Simulation summary

[DFT (r2SCAN)] Ge3 Ni4 Si1 Y2 (P4̄m2), neutral nickel vacancy (V_Ni) (site 1 of 3), 30-atom cell, from the pure elements: formation enthalpy = 1.2 eV
[DFT (r2SCAN)] MnAlSi (P4/nmm), (001) surface, 5.7 Å film: density of electronic states g(E) within roughly 0.2 eV on either side of the Fermi level = 0.495 states/eV per atom, spin polarisation near the Fermi level = 3.38 %, largest on-site spin moment = 3.366 Bohr magnetons
[MACE-MPA-0 (machine-learned potential)] L12 PdCu₃, gold substituting for palladium (Au_Pd), 1 in 8: substitution energy = 0.3 eV
[DFT (r2SCAN)] (112̄0)-oriented Ir1 Pt1 Rh2 surface (R3̄m), 6.8 Å film: average nearest-neighbor distance = 2.588 Å, slab thickness d between the centres of the outermost atoms = 5.270 Å, separation of the closest pair of atoms = 2.537 Å